Compound  Symmetry  Case  Method  Remark  Result
fluorite cadmium fluoride  Fm-3m, no. 225  -0.75% [111] uniaxial strain  PBEsol+D3  -  total energy per atom referenced to zero strain 0.183 meV atom⁻¹; uniaxial stress (tension positive) -0.641 GPa
tetragonal OsGa3  P42/mnm, no. 136  (001) in-plane biaxial strain of +2.4%  PBEsol  -  total energy per atom referenced to zero strain 13.21 meV atom⁻¹; mean in-plane stress σ_∥ (positive = tensile) 4.813 GPa
α-quartz SiO2  P3221  +0.5% uniaxial strain along [0001]  PET-OMat-S+D3(BJ) (machine-learned potential)  -  total energy per atom referenced to zero strain 0.098 meV atom⁻¹; uniaxial stress (tension positive) 0.494 GPa
half-Heusler TaPtGa  -  +2% [110] uniaxial strain  r²SCAN  -  total energy per atom referenced to zero strain 4.887 meV atom⁻¹; uniaxial stress (tension positive) 4.414 GPa
tetragonal strontium hafnate  -  (100) in-plane biaxial strain of +1.5%  PBEsol  -  total energy per atom referenced to zero strain 6.307 meV atom⁻¹; mean in-plane stress σ_∥ (positive = tensile) 4.865 GPa
cubic Mn3Pt  Pm-3m, no. 221  (110)-plane biaxial strain: +3%, cell clamped out of plane  AM05  doubtful  total energy per atom referenced to zero strain 43.96 meV atom⁻¹; mean in-plane stress σ_∥ (positive = tensile) 18.85 GPa
rhombohedral KNa2Au3P2  R-3m, no. 166  strained +1.5% in shear between [1-100] and [0001]  PET-MAD-S 1.6 (machine-learned potential)  -  total energy per atom referenced to zero strain 0.251 meV atom⁻¹; shear component of the stress tensor 0.235 GPa
rhombohedral SrZrN2  R-3m, no. 166  (0001)-plane biaxial strain: +3.6%, cell clamped out of plane  r²SCAN  -  total energy per atom referenced to zero strain 44.14 meV atom⁻¹; mean in-plane stress σ_∥ (positive = tensile) 12.68 GPa
SrCaAuSb  F-43m  +1.5% uniaxial strain along [100], other dimensions held  PBEsol  -  total energy per atom referenced to zero strain 1.437 meV atom⁻¹; uniaxial stress (tension positive) 1.107 GPa
paramontroseite vanadium dioxide  -  (010)-plane biaxial strain: +2.4%, cell clamped out of plane  SevenNet-0 (machine-learned potential)  doubtful: it relaxed to a cell whose proportions differ from the given one's by over 8%  total energy per atom referenced to zero strain 7.846 meV atom⁻¹; mean in-plane stress σ_∥ (positive = tensile) 3.190 GPa
GeSi5  I-4m2  -1.6% uniaxial strain along [001]  rev-vdW-DF2  -  total energy per atom referenced to zero strain 1.919 meV atom⁻¹; uniaxial stress (tension positive) -1.809 GPa
hexagonal zinc telluride  P63mc, no. 186  +1.5% [11-20] uniaxial strain  PET-OMat-S (machine-learned potential)  -  total energy per atom referenced to zero strain 1.117 meV atom⁻¹; uniaxial stress (tension positive) 0.799 GPa
orthorhombic In4GaPAs4  Imm2, no. 44  -0.8% [010] uniaxial strain  PBEsol  -  total energy per atom referenced to zero strain 0.424 meV atom⁻¹; uniaxial stress (tension positive) -0.632 GPa
tetragonal Mg4GeSe5  I4/m, no. 87  (001) in-plane biaxial strain of +1.5%  TPSS  -  total energy per atom referenced to zero strain 3.095 meV atom⁻¹; mean in-plane stress σ_∥ (positive = tensile) 2.035 GPa
monoclinic NaAl2S3I  Cm, no. 8  (001) in-plane biaxial strain of -0.75%  mBEEF  doubtful: the cell may not be fully relaxed  total energy per atom referenced to zero strain 0.633 meV atom⁻¹; mean in-plane stress σ_∥ (positive = tensile) -0.507 GPa
monoclinic Zn5Se3STe  Cm, no. 8  (001)-plane biaxial strain: +2%, cell clamped out of plane  LDA  -  total energy per atom referenced to zero strain 8.223 meV atom⁻¹; mean in-plane stress σ_∥ (positive = tensile) 2.851 GPa
Be3ZnSeTe3  Pm  +1% biaxial strain in the (100) plane  PET-OMAD-S (machine-learned potential)  -  total energy per atom referenced to zero strain 1.709 meV atom⁻¹; mean in-plane stress σ_∥ (positive = tensile) 1.243 GPa
α-quartz germanium dioxide  -  (0001) in-plane biaxial strain of +3%  SG4  -  total energy per atom referenced to zero strain 3.946 meV atom⁻¹; mean in-plane stress σ_∥ (positive = tensile) 1.800 GPa
ZnIn2SnN4  I-4  +4.5% shear strain between [100] and [001]  PBEsol+D3(BJ)  -  total energy per atom referenced to zero strain 7.691 meV atom⁻¹; shear component of the stress tensor 3.817 GPa
HP-bismuth oxide  -  (0001) in-plane biaxial strain of -1.6%  PBEsol  -  total energy per atom referenced to zero strain 3.417 meV atom⁻¹; mean in-plane stress σ_∥ (positive = tensile) -2.357 GPa
Ag2ZnPbS4  I-4  -1.5% biaxial strain in the (001) plane  r²SCAN  -  total energy per atom referenced to zero strain 1.597 meV atom⁻¹; mean in-plane stress σ_∥ (positive = tensile) -0.733 GPa
Li2O  Fm-3m  -1% uniaxial strain along [001]  PBEsol  -  total energy per atom referenced to zero strain 0.684 meV atom⁻¹; uniaxial stress (tension positive) -2.076 GPa
half-Heusler MgPtSb  -  (110) in-plane biaxial strain of -1%  PET-OMat-S (machine-learned potential)  -  total energy per atom referenced to zero strain 1.450 meV atom⁻¹; mean in-plane stress σ_∥ (positive = tensile) -1.142 GPa
tetragonal ruthenium dioxide  P42/mnm, no. 136  strained +2.25% in shear between [100] and [001]  GFN1-xTB (tight binding)  -  total energy per atom referenced to zero strain 1.238 meV atom⁻¹; shear component of the stress tensor 1.649 GPa